First-principles data

With SG4, we obtain for TaNbAu intermetallic (space group P4/nmm, No. 129) (lattice fixed to that of TaNbPd) a density of states within about 0.2 eV of the Fermi level of 0.675 states/eV per atom. With r²SCAN+rVV10, we obtain for the palladium nickel silicide PdNi₃Si₄ (space group Amm2, No. 38) (-1% (100) biaxial strain) a density of states within about 0.2 eV of the Fermi level of 0.248 states/eV per atom, an energy relative to the unstrained cell of 1.878 meV/atom and a mean in-plane stress, positive in tension of -2.536 GPa.